DFT results

Calculations on the gas-phase dissociative ionization e⁻ + RhBr3 → RhBr2 + Br⁺ + 2 e⁻ with B2GP-PLYP-D3(BJ)//ωB97X-D3(BJ) (remark: not checked against measurements; a ground state's spin is unsure) yield a thermochemical threshold at 0 K of 13.82 eV.